DFT results

TaS2, 2D sheet, double layer, interlayer rotation 180°, S–S eclipsed across the interface; rev-vdW-DF2; work function: 5.3 eV